r2SCAN0 predicts that a neutral H interstitial in CaFeTeO6 (space group P312) (27-atom cell) (remark: doubtful) has a calculated widest gap near the Fermi level of 1.718 eV.
GGA-PBEsol gives Co2AlSi2 (space group P-3m1, no. 164) a calculated band gap of 0.00 eV.
r²SCAN gives the Al2B2P3As (11-20) surface (space group P3m1, no. 156) (7.0 Å slab) a surface energy of 0.41 J/m2.
SG4 gives WPd5Cu4 (space group P4/mmm, no. 123) a calculated band gap of 0.00 eV.
HSE predicts that the YPd7Si2 (1 0 0) surface (space group I4/mmm, no. 139) (6.0 Å slab) has a density of states within about 0.2 eV of the Fermi level of 0.291 states/eV per atom.
r²SCAN gives Hg substituting for Ga (site 6 of 6) in In2Ga6P7As (space group R3m) (1 in 18) a substitution energy of 2.02 eV.
r²SCAN predicts that a Pb-on-Ge substitution in CaPtGeSi2 (space group I4mm, no. 107) (1/9 substitution) has a substitution energy of 1.17 eV.
rVV10 gives a Cd-on-In substitution (site 1 of 5) in In5Ga3Te2Se6 (space group P1, no. 1) (1/10 substitution) a substitution energy of 0.52 eV.